DFT results

## adsorbate-free (111) surface of CoSi$_{2}$ with Si/Co/Si as its top three atomic layers, Cl atom (bonded to Ga) of intact adsorbed GaCl3, adsorbed at a surface density of 0.91 × 10¹⁴ per cm²
r2SCAN+rVV10 results
remark: partly dissociated, with a bond stretched by over 18%; at best metastable, as a reacted form is lower
bond distance R(Cl–Ga): 2.13 Å
z − z(top heavy atom of the adsorbate-free surface): 3.6 Å